First-principles data

With r2SCAN on HSE06 geometries, we obtain for the Zn(Ti) defect in rutile titania (charge -1, spin 1/2, about Cs symmetry, nucleus: Ti with 6 O at 1.83 to 2.09 Å, 2.09 Å from the atom with the most spin) (remark: this charge is never the stable one; in a test radical the isotropic part was over 25% off the all-electron value) a ⁴⁷Ti isotropic hyperfine coupling constant of 4.63 MHz and an A_dip(⁴⁷Ti) (A∥ = A_iso + 2A_dip) of -0.23 MHz.
With PBEsol on HSE06 geometries, we obtain for Si(Zr)-Ti(Zr) in monoclinic zirconium oxide [P21/c] (charge -1, spin 1/2, about C1 symmetry, nucleus: Ti with 7 O at 2.01 to 2.37 Å and 1 Si at 2.84 Å, part of the defect and with the most spin) (remark: transition-metal guests' couplings missed their lab check; much of the isotropic part may be the PAW potential's error; the orbital term is left out, and may be large) a ⁴⁷Ti isotropic hyperfine coupling constant of 32.4 MHz.
Calculations on Ti(Ga)-H(i) in β-gallia [C2/m] (charge +1, spin 1/2, on the Ga site with 6 O at a mean 2.00 Å, about C1 symmetry, nucleus: Ti with 6 O at 1.95 to 2.21 Å, part of the defect and with the most spin) with r2SCAN on HSE06 geometries (remark: transition-metal guests' couplings missed their lab check; much of the isotropic part may be the PAW potential's error; the orbital term is left out, and may be large; in a test radical the isotropic part was over 25% off the all-electron value) yield a ⁴⁷Ti isotropic hyperfine coupling constant of 26.8 MHz.
With DD-PBE0 on HSE06 geometries, we obtain for the Au(Ti) defect in tetragonal strontium titanium oxide [I4/mcm] (charge -2, spin 1/2, about C1 symmetry, nucleus: Ti with 6 O at 1.84 to 2.07 Å, 3.87 Å from the atom with the most spin) (remark: hardly checked against measurements for such a metal; this charge is never the stable one; some of the distortion may be the host's own) a ⁴⁷Ti isotropic hyperfine coupling constant of -5.87 MHz and an A_dip(⁴⁷Ti) (A∥ = A_iso + 2A_dip) of -1.28 MHz.